Simulation summary

hybrid DFT (HSE06) run on interstitial H in amorphous In-Zn oxide (In:Zn = 1:1), 162-atom sample no. 7, Fermi level at the conduction band minimum, against ½H2 (remark: a learned potential made the glass; the activation energy is too high, to judge by measurements) finished: combined formation (lowest) and long-range migration energy, E_f + Eb, in the +1 charge state = -0.24 eV